First-principles data

According to transition-state theory on RPBE//r²SCAN+rVV10, the ligand transfer F* + SiHCl(CH3)2 → Cl* + SiHF(CH3)2, which hands Cl to a top Ga atom (originally bonded to 5 F) on non-crystalline GaF3 (surface area of 1.39 nm² per cell) (remark: r2SCAN+rVV10 missed its lab check on barriers; one site of one small amorphous model) has a log10(rate/s⁻¹) per free site, from the gas at 1 Torr and 150 °C of -6.6, a log10(rate/s⁻¹) per free site, from the gas at 1 Torr and 250 °C of -5.2 and a log10(rate/s⁻¹) per free site, from the gas at 1 Torr and 350 °C of -4.3.
At the transition-state theory on ωB97M-V//r²SCAN+rVV10 level, the reaction O-Co(C5H5)* + H2O2 → O-Co(OOH)* + CpH (co-reactant's ligand exchange; following O-H* + CoCp2 → O-Co(C5H5)* + CpH; the grafted Co is bonded to one O and one OH of the surface) on α-cristobalite SiO2(101) with 4.9 single silanols per nm² (1.63 nm² cell) (remark: r2SCAN+rVV10 missed its lab check on barriers; a lower path may exist; a spin crossing wasn't calculated; the products lie above the transition state; the reference surface isn't in its lowest form; the reference surface relaxed to a lower form; the surface rearranged as it relaxed) shows a log10(rate/s⁻¹) per free site from the gas at 1 Torr, 100 °C of -1.0, a log10(rate/s⁻¹) per free site from the gas at 1 Torr, 200 °C of -0.6, a log10(rate/s⁻¹) per free site from the gas at 1 Torr, 300 °C of -0.2, a log10(rate/s⁻¹) per free site from the gas at 1 Torr, 400 °C of 0.0, a lg(k/s⁻¹), adsorbed state → TS, at 100 °C of 4.9 and a lg(k/s⁻¹), adsorbed state → TS, at 200 °C of 6.8.
At the transition-state theory on HSE06-D3(BJ)//r²SCAN+rVV10 level, the etch step (*Ge)Si(OH)3 + HCl(g) → *GeH + SiCl(OH)3(g) (HCl breaking the last Si-Ge back bond) on Ge(111), with one H on each top Ge atom (1.25 nm² cell) (remark: r2SCAN+rVV10 missed its lab check on barriers) shows a log10(r/s⁻¹) for barrier crossing per vacant site from the gas at 1 Torr and 25 °C of -13.4, a log10(r/s⁻¹) for barrier crossing per vacant site from the gas at 1 Torr and 250 °C of -7.0, a log10(r/s⁻¹) for barrier crossing per vacant site from the gas at 1 Torr and 600 °C of -3.5, a log₁₀[k(25 °C)/s⁻¹] for reaction from the adsorbed complex of -9.0, a log₁₀[k(250 °C)/s⁻¹] for reaction from the adsorbed complex of -0.1 and a log₁₀[k(600 °C)/s⁻¹] for reaction from the adsorbed complex of 4.6.
According to transition-state theory on rev-vdW-DF2//r²SCAN+rVV10, the reaction O-Sn(OMe)3* + H2O → O-Sn(OH)(OMe)2* + MeOH (co-reactant's ligand exchange; following O-H* + Sn(OMe)4 → O-Sn(OMe)3* + MeOH; the grafted Sn is bonded to one O and one OH of the surface) on hydroxylated wurtzite ZnO(0001) surface with a bridging OH density of 5.6 nm⁻² (A = 1.08 nm² per surface cell) (remark: r2SCAN+rVV10 missed its lab check on barriers; a higher saddle may lie on the way; the barrier may be largely the molecule's release from another site; the polar slab has an unscreened field; the products lie above the transition state) has a log10(rate/s⁻¹) per free site from the gas at 1 Torr, 400 °C of 4.6, a lg(k/s⁻¹), adsorbed state → TS, at 100 °C of 3.5, a lg(k/s⁻¹), adsorbed state → TS, at 200 °C of 5.7, a lg(k/s⁻¹), adsorbed state → TS, at 300 °C of 7.2 and a lg(k/s⁻¹), adsorbed state → TS, at 400 °C of 8.2.
At the transition-state theory on ωB97M-V//r²SCAN+rVV10 level, the reaction O-H* + ZnEt2 → O-ZnEt* + C2H6 (first ligand exchange) on amorphous HfO2 with 6.7×10¹⁴ OH/cm² (A = 1.19 nm² per surface cell) (remark: r2SCAN+rVV10 missed its lab check on barriers; one patch of a glass that a learned potential made) shows a log10(rate/s⁻¹) per free site from the gas at 1 Torr, 200 °C of 3.1, a log10(rate/s⁻¹) per free site from the gas at 1 Torr, 300 °C of 2.6, a log10(rate/s⁻¹) per free site from the gas at 1 Torr, 400 °C of 2.2, a lg(k/s⁻¹), adsorbed state → TS, at 100 °C of 2.7, a lg(k/s⁻¹), adsorbed state → TS, at 200 °C of 4.8 and a lg(k/s⁻¹), adsorbed state → TS, at 300 °C of 6.1.
According to transition-state theory on r²SCAN+rVV10, the etch step (*N)2Si(OH)2 + H2O(g) → (*N)Si(OH)3 + *NH (H2O breaking the Si-N back bond, with a neighbouring group of the surface as the proton's relay; once the site has reacted with 1 H2O) on β-Si3N4(10-10) with 4.5 NH2 and 4.5 NH per nm² (1.32 nm² cell) (remark: this method missed its lab check on barriers) has a log10(r/s⁻¹) for barrier crossing per vacant site from the gas at 1 Torr and 250 °C of -8.8, a log10(r/s⁻¹) for barrier crossing per vacant site from the gas at 1 Torr and 600 °C of -4.2, a log₁₀[k(25 °C)/s⁻¹] for reaction from the adsorbed complex of -17.3, a log₁₀[k(250 °C)/s⁻¹] for reaction from the adsorbed complex of -4.6 and a log₁₀[k(600 °C)/s⁻¹] for reaction from the adsorbed complex of 2.1.
At the transition-state theory on RPBE//r²SCAN+rVV10 level, the reaction C3H8(g) → CH(CH3)2* + H* (dissociative adsorption; CH(CH3)2 goes to the Al atom and H to the N atom) at two top atoms that face each other across a trough (bare Al and bare N) on pristine (10-10) facet of AlN (in-plane supercell area of 1.23 nm²) (remark: r2SCAN+rVV10 missed its lab check on barriers) shows a log10(r/s⁻¹) per free site from the gas at 1 Torr and 1100 °C of -0.9, a log10(r/s⁻¹) per free site from the gas at 1 Torr and 1350 °C of -0.4 and a log10(r/s⁻¹) per free site from the gas at 1 Torr and 1600 °C of 0.1.
According to transition-state theory on RPBE//r²SCAN+rVV10, the etch step CF4(g) → CF3 (on 1 Ru) + F (on 1 Ru), where the CF3 is held only through its F, with no bond from its C to the surface (CF4 breaking its C-F bond) on clean RuO2(110) surface (surface area of 1.18 nm² per cell) (remark: not checked against measurements; its electronic state is in doubt; r2SCAN+rVV10's magnetism here may be an artefact) has a log10(rate/s⁻¹) per free site, from the gas at 1 Torr and 25 °C of -30.1, a log10(rate/s⁻¹) per free site, from the gas at 1 Torr and 250 °C of -16.1 and a log10(rate/s⁻¹) per free site, from the gas at 1 Torr and 600 °C of -8.4.
According to transition-state theory on r²SCAN+rVV10, the etch step CH2F2(g) → CH2 (on 1 Si) + 2 F (each on 1 Si) (CH2F2 breaking its C-F bond) on clean 4H-SiC(11-20) (surface area of 1.07 nm² per cell) (remark: not checked against measurements; a lower path may exist; a spin crossing wasn't calculated; its electronic state is in doubt) has a log10(rate/s⁻¹) per free site, from the gas at 1 Torr and 250 °C of 4.2, a log10(rate/s⁻¹) per free site, from the gas at 1 Torr and 600 °C of 3.7, a log10 of the rate coefficient in s⁻¹ for crossing the activation barrier from the adsorbed state, 25 °C of 7.0, a log10 of the rate coefficient in s⁻¹ for crossing the activation barrier from the adsorbed state, 250 °C of 9.7 and a log10 of the rate coefficient in s⁻¹ for crossing the activation barrier from the adsorbed state, 600 °C of 11.2.
At the transition-state theory on rev-vdW-DF2//r²SCAN+rVV10 level, the reaction SiH2Cl2(g) + H* → SiHCl2* + H2(g) (exchange with a surface group; the two bonds swap partners) at a surface Sn atom next to Ge on H-passivated Ge(001)-(2×1) (A = 2.56 nm² per surface cell) (remark: not checked against measurements; a lower path may exist) shows a log10(rate/s⁻¹) per free site from the gas at 1 Torr, 300 °C of -13.8, a log10(rate/s⁻¹) per free site from the gas at 1 Torr, 400 °C of -11.4, a log10(rate/s⁻¹) per free site from the gas at 1 Torr, 500 °C of -9.7, a lg(k/s⁻¹), adsorbed state → TS, at 300 °C of -4.6, a lg(k/s⁻¹), adsorbed state → TS, at 400 °C of -2.0 and a lg(k/s⁻¹), adsorbed state → TS, at 500 °C of -0.1.
At the transition-state theory on ωB97M-V//r²SCAN+rVV10 level, the reaction O-H* + InMe3 → O-InMe2* + CH4 (first ligand exchange) on GaN(0001), with OH on three in four of the top Ga atoms and H2O on the rest (1.05 nm² cell) (remark: r2SCAN+rVV10 missed its lab check on barriers; other bonds change too; the polar slab has an unscreened field) shows a log10(rate/s⁻¹) per free site from the gas at 1 Torr, 300 °C of 3.9, a log10(rate/s⁻¹) per free site from the gas at 1 Torr, 400 °C of 3.2, a lg(k/s⁻¹), adsorbed state → TS, at 100 °C of 8.0, a lg(k/s⁻¹), adsorbed state → TS, at 200 °C of 9.0, a lg(k/s⁻¹), adsorbed state → TS, at 300 °C of 9.7 and a lg(k/s⁻¹), adsorbed state → TS, at 400 °C of 10.2.
At the transition-state theory on HSE06-D3(BJ)//r²SCAN+rVV10 level, the reaction PH3(g) + Cl* → PH2* + HCl(g) (exchange with a surface group; the molecule's H atom bonds to the surface group's Cl atom, and the rest of the molecule stays on the surface) at a surface Ga atom at the trench's edge on β2 phase of the otherwise clean GaAs(001)-(2×4) surface (H on an adjacent As, 2.55 nm² surface cell) (remark: not checked against measurements; a higher saddle may lie on the way; the barrier may be largely the molecule's release from another site; the products lie above the transition state) shows a log10(rate/s⁻¹) per free site from the gas at 1 Torr, 400 °C of -5.6, a log10(rate/s⁻¹) per free site from the gas at 1 Torr, 550 °C of -4.1, a log10(rate/s⁻¹) per free site from the gas at 1 Torr, 700 °C of -3.0, a lg(k/s⁻¹), adsorbed state → TS, at 400 °C of -2.5, a lg(k/s⁻¹), adsorbed state → TS, at 550 °C of 0.3 and a lg(k/s⁻¹), adsorbed state → TS, at 700 °C of 2.2.